G0W0@ωB97X-D3(BJ)//ωB97X-D3(BJ) predicts that gaseous MnH(CO) (name: carbonylhydridomanganese) (remark: not checked against measurements) has an IE of occupied level 7, numbered from the top with degenerate levels merged of 11.9 eV, an IE of occupied level 8, numbered from the top with degenerate levels merged of 15.2 eV, an IE of occupied level 9, numbered from the top with degenerate levels merged of 15.6 eV, an IE of occupied level 10, numbered from the top with degenerate levels merged of 15.6 eV, an IE of occupied level 11, numbered from the top with degenerate levels merged of 15.8 eV and an IE of occupied level 12, numbered from the top with degenerate levels merged of 18.9 eV.